Computed values

| compound | symmetry | method | remark | top zone-centre optical mode [cm^-1] |
|---|---|---|---|---|
| MgZn2Se2Te | Imm2 | PBEsol | without LO-TO splitting | 279 |
| Br2FLa | P63/mmc | PBEsol+D3(BJ) | doubtful: it relaxed to a cell whose proportions differ from the given one's by over 8%; without LO-TO splitting | 340 |